The reaction C3H7* → H* + C3H6(g) (β-hydride elimination; the group's β H atom goes to a surface Ge atom that is two bonds from its site) at the two atoms of one dimer (Ge-C3H7 and Ge-H) on otherwise adsorbate-free Ge(001)-(2×1) (surface supercell of 2.56 nm²) was studied in r2SCAN+rVV10, where its ZPVE correction to the activation barrier equals -0.18 eV and its ΔZPE of reaction (to separated products) equals -0.19 eV.